{"formula": "Br-terminated Si(100)-(2×1) (one Br per dimer atom)", "case": "one impact of a neutral 25 eV Ar atom, incident along the normal, on a line that passes 0.53 Å from Si 2.5 Å below the top and 1.39 Å from Si 3.8 Å below the top, slab at 0 K, at the moment of the greatest force on the projectile", "xc": "PBEsol on r2SCAN geometries", "remark": "not checked against measurements; one trajectory, not a mean", "P.E. w.r.t. the resting slab and a non-interacting projectile [eV]": 12.12}
{"formula": "adsorbate-free W(110)", "case": "one impact of a neutral 25 eV F atom, θi = 0° from the normal, aim point 0.1 Å off the topmost W, impact parameter b = 0.10 Å (top W) and 1.48 Å (W, 2.1 Å deep), T_slab = 0 K, at peak projectile force F_max", "xc": "r2SCAN+rVV10 on r2SCAN geometries", "remark": "not checked against measurements; the pseudopotentials make the closest collision's repulsion too high; one trajectory, not a mean", "P.E. w.r.t. the resting slab and a non-interacting projectile [eV]": 22.83}
{"formula": "adsorbate-free Pt(111)", "case": "one impact of a neutral 6.8 eV Xe atom, polar angle of incidence 30°, impact parameters of 1.75 Å and 1.50 Å with respect to two first-layer Pt atoms, surface temperature 0 K, evaluated when the force on the projectile peaks", "xc": "RPBE on r2SCAN geometries", "remark": "not checked against measurements; one trajectory, not a mean", "P.E. w.r.t. the resting slab and a non-interacting projectile [eV]": 3.33}
{"formula": "bare monoclinic HfO2(-111)", "case": "one impact of a neutral 25 eV Ar atom, incident along the normal, on a line that passes 0.80 Å from O 1.2 Å below the top and 1.59 Å from Hf 1.2 Å below the top, slab at 0 K, at the moment of the greatest force on the projectile", "xc": "r2SCAN+rVV10 on r2SCAN geometries", "remark": "not checked against measurements; one trajectory, not a mean", "P.E. w.r.t. the resting slab and a non-interacting projectile [eV]": 12.83}
{"formula": "graphite(0001) slab", "case": "one impact of a neutral 14 eV Ar atom, polar angle of incidence 60°, impact parameters of 1.80 Å and 0.95 Å with respect to two first-layer C atoms, surface temperature 0 K, evaluated when the force on the projectile peaks", "xc": "PBEsol on r2SCAN geometries", "remark": "not checked against measurements; one trajectory, not a mean", "P.E. w.r.t. the resting slab and a non-interacting projectile [eV]": 2.71}
{"formula": "two-dimensional MoS2 monolayer", "case": "one impact of a neutral 25 eV He atom, incident along the normal, on a line that passes 1.44 Å from S at the top and 1.89 Å from S at the top, slab at 0 K, at the moment of the greatest force on the projectile", "xc": "r²SCAN", "remark": "not checked against measurements; one trajectory, not a mean", "P.E. w.r.t. the resting slab and a non-interacting projectile [eV]": 5.01}
{"formula": "adsorbate-free Ru(0001)", "case": "one impact of a neutral 5 eV O atom, θi = 0° from the normal, aim point 0.1 Å off the topmost Ru, impact parameter b = 0.10 Å (top Ru) and 1.48 Å (Ru, 2.0 Å deep), T_slab = 0 K, at peak projectile force F_max", "xc": "PBEsol on r2SCAN geometries", "remark": "not checked against measurements; one trajectory, not a mean", "P.E. w.r.t. the resting slab and a non-interacting projectile [eV]": 3.50}
{"formula": "bare Mo(110)", "case": "one impact of a neutral 25 eV F atom, incident along the normal, on a line that passes 0.87 Å from Mo at the top and 0.84 Å from Mo 2.1 Å below the top, slab at 0 K, at the moment of the greatest force on the projectile", "xc": "r²SCAN", "remark": "not checked against measurements; one trajectory, not a mean", "P.E. w.r.t. the resting slab and a non-interacting projectile [eV]": 10.80}
{"formula": "rearranged form of amorphous SiO2 with F", "case": "one impact of a neutral 25 eV Ar atom, incident along the normal, on a line that passes 0.56 Å from F 1.4 Å below the top and 0.92 Å from Si 2.3 Å below the top, slab at 0 K, at the moment of the greatest force on the projectile", "xc": "RPBE on r2SCAN geometries", "remark": "not checked against measurements; one trajectory, not a mean; a learned potential made the glass", "P.E. w.r.t. the resting slab and a non-interacting projectile [eV]": 8.86}
{"formula": "bare Cu(111)", "case": "one impact of a neutral 35 eV Ar atom, incident along the normal, aimed at a point 0.1 Å from the highest Cu atom, on a line that passes 0.10 Å from Cu at the top and 1.36 Å from Cu 2.1 Å below the top, slab at 0 K, at the moment of the greatest force on the projectile", "xc": "RPBE on r2SCAN geometries", "remark": "not checked against measurements; one trajectory, not a mean", "P.E. w.r.t. the resting slab and a non-interacting projectile [eV]": 23.71}